| crystal | space group | method | E_f [eV per atom] |
|---|---|---|---|
| Mg2CdZnTeSe3 | Pmm2 | vdW-DF3-opt1 | -0.8 |
| Be2Ge2P3As | C2 | PBEsol | -0.2 |